Computed values

orthorhombic YBi2WO8 [Cmmm, #65] | DFT-r2SCAN | 450 nm reflectance 25 % | 550 nm reflectance 23 % | 633 nm reflectance 22 % | 650 nm reflectance 22 %
monoclinic RbMnInI4 [P21/m, #11] | r²SCAN+U+rVV10 | nearest-neighbour bond length d(Mn–I) 2.69 angstrom | nearest-neighbour bond length d(In–I) 3.46 angstrom | nearest-neighbour bond length d(Rb–I) 3.60 angstrom
tetragonal Y5Rh2Sn [I4/mcm, #140] | DFT-r2SCAN | CIELAB lightness L* 76 | a* (CIELAB colour) 1 | CIELAB yellow-blue coordinate b* 1 | C* (CIELAB color) 2
monoclinic NaYPu2S4 [P2/m, #10] | DFT-r2SCAN | mean atomic volume 22.4 Å³/atom
orthorhombic La2Ir2CuSi3 [Amm2, #38] | DFT-r2SCAN | lanthanum 5d density of states at the Fermi energy per eV per lanthanum atom 0.93 | lanthanum 4f density of states at the Fermi energy per eV per lanthanum atom 0.083 | iridium 5d density of states at the Fermi energy per eV per iridium atom 0.22 | copper 3d density of states at the Fermi energy per eV per copper atom 0.085 | silicon 3p density of states at the Fermi energy per eV per silicon atom 0.21
tetragonal ScMg2Ag [I4/mmm, #139] | DFT-r2SCAN | formation energy per atom -0.16 eV per atom
orthorhombic Ni2GaGe2 [Pmmn, #59] | DFT-r2SCAN | Ge 4s orbital occupancy per atom 1.4 | mean energy of the filled germanium 4s states measured from the Fermi level -9.40 eV | Ge 4p orbital occupancy per atom 2.8 | mean energy of the filled germanium 4p states measured from the Fermi level -4.66 eV
hexagonal Na3Ca3AlAs4 [P63mc, #186] | r²SCAN+rVV10 | Al 3p orbital occupancy per atom 2.1 | As 4s orbital occupancy per atom 1.7 | occupied As 4s band center relative to the valence band maximum -9.92 eV | As 4p orbital occupancy per atom 4.7 | occupied As 4p band center relative to the valence band maximum -1.62 eV